[PBEsol] monoclinic (P21/c) ZrO2 with Ta on 6.25% of the cation sites and N on 3.12% of the anion sites, stress-free, one quasi-random Zr30Ta2O62N2 cell (remark: not checked against measurements): energy relative to the polar orthorhombic Pca2_1 phase = -59.2 meV per formula unit
[transition-state theory on HSE06-D3(BJ)//r²SCAN+rVV10] amorphous Si3N4 with 4.3 F and 4.3 NH per nm², etch step H(g) → H (on the site's neighbour N), with the surface's Si-N parted (the first reaction of H• near the Si-N back bond of (*N)2SiF2; once the site has reacted with 1 HF), near the site: one N that starts bonded to Si at 1.72, Si at 1.74 and Si at 1.77 Å, 1.16 nm² cell (remark: this method missed its lab check on barriers; another bond may react more easily; its edge-sharing tetrahedra may be unusually reactive; one patch of a glass that a learned potential made; one site of one small amorphous model; semilocal DFT tends to lower or remove radicals' barriers; the surface is metastable, as it has a lower form): log10(r/s⁻¹) for barrier crossing per vacant site from the gas at 1 Torr and 25 °C = -6.3, log10(r/s⁻¹) for barrier crossing per vacant site from the gas at 1 Torr and 250 °C = -1.5, log10(r/s⁻¹) for barrier crossing per vacant site from the gas at 1 Torr and 600 °C = 1.0
[TASK] Mg on Ga's site near the interface of pseudomorphic Al0.25Ga0.75N on GaN(0001), 3.7 Å into the GaN from interface 1, the Ga face, (0001), of GaN against Al0.25Ga0.75N (remark: one site in one model; shallow levels aren't counted): stable charge state across the GaN band gap = -1 e
[r²SCAN+rVV10] α-cristobalite SiO2(101) with a single-silanol surface concentration of 4.9 × 10¹⁴ cm⁻², reaction O-ZrI3* + NH3 → O-ZrI2(NH2)* + HI (co-reactant's ligand exchange; following O-H* + ZrI4 → O-ZrI3* + HI; the grafted Zr is bonded to one O and one OH of the surface), simulation box cross-sectional area: 1.63 nm2 (remark: this method missed its lab check on barriers): transition-state energy above the adsorbed reactants = 1.84 eV, energy of the transition state with respect to the infinitely separated reactants = 0.65 eV, reverse energy barrier from the product state before desorption = 0.29 eV, overall energy barrier including desorption (largest rise from any state to a subsequent one) = 2.12 eV